First-principles data

crystal  system  functional  remark  ¹¹⁵In C_Q [MHz]
low-density non-crystalline InGaZnO4 (mass density 5.53 g/cm³)  In atom (bonded to 6 O at 2.10 to 2.38 Å), defect-free, quenched sample 1  r²SCAN with semicore states  such values missed their lab check, which had only other elements; a learned potential made the glass  -178
amorphous form of In2O3  In atom (bonded to 5 O at 2.05 to 2.30 Å), defect-free, quenched sample 2  LAK on r²SCAN geometries  such values missed their lab check, which had only other elements; a learned potential made the glass  -117
amorphous In-Ga-Zn oxide (In:Ga:Zn = 4:2:3)  In atom (bonded to 5 O; 3.93 Å from the defect) at an O vacancy holding one H (charge -1; as H on metal; the missing O was bonded to 2 In and 2 Zn; nearest metals Zn at 1.8 Å, Zn at 1.9 Å, In at 2.1 Å, In at 2.5 Å and Zn at 3.6 Å)  HSE06 on r²SCAN geometries  such values missed their lab check, which had only other elements; a learned potential made the glass; it may ionize in a larger cell; metals trap two of the electrons, and in HSE06 such forms are almost never as stable as charge +1  200
amorphous indium gallium zinc oxide with an atomic ratio of In:Ga:Zn = 3:1:1  In atom (bonded to 5 O; 3.51 Å from the defect) at an O vacancy holding one H (charge +1; as H on metal; the missing O was bonded to 1 In and 3 Zn; nearest metals Zn at 2.0 Å, Zn at 2.1 Å, Zn at 2.4 Å, In at 2.5 Å and In at 3.0 Å)  LAK on r²SCAN geometries  such values missed their lab check, which had only other elements; a learned potential made the glass; the sign means little, as η is near 1  149